First-principles data

- P<sub>4</sub>Se<sub>2</sub>S<sub>3</sub> [C2/c]: r2SCAN+D3(BJ) average distance from the P site to its 3 nearest neighbors 2.223 Å